| Compound | Space group | Method | Remark | Total energy with respect to the P42/mnm structure [meV atom⁻¹] |
|---|---|---|---|---|
| Zr2N | P-3m1, trigonal | RPA@r2SCAN | doubtful: it includes the strain energy of another functional's geometry | 33.13 |
| magnesium sulfide | P63mc, hexagonal | r2SCAN+D3(BJ) | doubtful: it includes the strain energy of another functional's geometry | -28.23 |